Calculated properties

Task: estimate the TASK result for a Si dangling bond (backed by three C) with added S near the interface of nitrided SiO2 on the polar faces of 4H-SiC (0.7 Å into the 4H-SiC from interface 1, the Si face, (0001), of 4H-SiC against nitrided SiO2) (remark: one site in one model; a lower structure may be missing; its depth differs with its charge; the same calculation in HSE06 missed its lab check).
Answer: (0/-1) charge transition level above the VBM of 4H-SiC 1.05 eV